First-principles data

formula, space group, system, method, remark, result
Dy3TaO7, C2221, -, DD-r²SCANH, 4f levels left out, excess of the least direct gap over the band gap by DD-r2SCANH 0.25 eV
SrCu2SiS4, P3121, -, "a calculation of effective masses (r²SCAN on HSE06's structure, without spin-orbit coupling)", -, holes' distance to the next band at their edge 0.19 eV
Lu2Cu3Ga, Cm, nonmagnetic calculation, r2SCAN, -, energy of formation -0.40 eV/atom
ordered Mg0.2Zn0.8S(130), I-4, -, r2SCAN, -, surface energy 0.69 J/m2
EuInN, P4/nmm, neutral N-site vacancy, r2SCAN, -, change of the net moment by a vacancy 0.75 μB
MgMo2O4(100), Fd-3m, -, r²SCAN+U+rVV10, may be polar, surface energy 2.10 J/m2
Hg11Cd12FeO24, C2/m, -, r²SCANh, -, energy of formation -0.86 eV/atom
Sr2SnSe3F2, Pnma, -, r2SCAN, -, theoretical least direct gap 1.91 eV